{"formula": "vacancy on an As site with O incorporated, near the interface of Al2O3 on GaAs(001) with Ga termination", "case": "1.7 Å into the GaAs from interface 1, the upper cation-terminated (001) face of GaAs against Al2O3", "xc": "HSE", "remark": "one site in one model; shallow levels aren't counted", "stable charge state q at EF = EV (GaAs) [e]": 1, "stable charge state at the CBM of GaAs [e]": -1}